HISS gives Ga substituting for Al in Ti6Al2N (space group P-3m1) (1 in 6) (remark: doubtful: the cells may differ in a second way, such as a distortion that only some of them made, so their differences needn't come from the stated change) an average DOS within approximately ±0.4 eV of the Fermi level of 0.526 states/eV per atom. r2SCAN predicts that Ir$_{5}$Al$_{6}$ (space group Immm) has an average DOS within approximately ±0.4 eV of the Fermi level of 0.241 states/eV per atom.